Simulation summary

Task: estimate the r²SCAN+rVV10 result for Hg2NpO4 in P-1.
Answer: bulk modulus 55 GPa

Q: What does r²SCAN+U give for Ga2V3O8 in C2/c?
A: The bulk modulus is 169 GPa.

Q: What does r2SCAN meta-GGA give for Ti4In2C in I41/amd?
A: The bulk modulus is 129 GPa.

Task: estimate the r2SCAN meta-GGA result for YZrZn17 in R3m.
Answer: bulk modulus 103 GPa

Task: estimate the r2SCAN meta-GGA result for TiTaOs2 in Fm-3m.
Answer: bulk modulus 286 GPa

Q: What does r2SCAN meta-GGA give for TiNiZn2 in Fm-3m?
A: The bulk modulus is 147 GPa.

Task: estimate the r²SCAN+rVV10 result for Na24Er7InBr48 in P-1.
Answer: bulk modulus 22 GPa

Task: estimate the r²SCAN+rVV10 result for Sr2TcO4 in I4/mmm.
Answer: bulk modulus 146 GPa

Task: estimate the r²SCAN+rVV10 result for Er5Pt2Bi in I4/mcm.
Answer: bulk modulus 76 GPa

Task: estimate the r2SCAN meta-GGA result for CoIn8 in P-62m.
Answer: bulk modulus 48 GPa

Task: estimate the DFT (PBEsol) result for LaIrAs in I41md.
Answer: bulk modulus 128 GPa

Q: What does r2SCAN meta-GGA give for La3Ge5 in Fdd2?
A: The bulk modulus is 69 GPa.

Q: What does r2SCAN meta-GGA give for Zr2Nb2C3 in R-3m?
A: The bulk modulus is 227 GPa.

Task: estimate the r2SCAN meta-GGA result for Er4CuS3 in Cmmm.
Answer: bulk modulus 89 GPa

Task: estimate the r2SCAN meta-GGA result for Ti6SiN4 in Cmcm.
Answer: bulk modulus 222 GPa

Task: estimate the r2SCAN meta-GGA result for Bi5Al3Br12 in R-3c.
Answer: bulk modulus 16 GPa